Calculated properties

We ran PBEsol on PdNiSn₂ (P4mm) and found that its heat of formation is -0.3 eV atom⁻¹. When TiRuFeAl (F-43m) is calculated with AM05+SOC, the magnetization M is 0.2 Bohr magnetons per atom.